alpha-alumina, vanadium at the Al position, charge -1, spin 3/2, about C3 symmetry, nucleus: Al with 6 O at 1.88 to 1.96 Å, 2.63 Å from the atom with the most spin
functional: r2SCAN on HSE06 geometries
remark: the isotropic part lacks core polarization
isotropic hyperfine parameter a for ²⁷Al: -1.89 MHz
b(²⁷Al) = (A_∥ − A_iso)/2: 0.99 MHz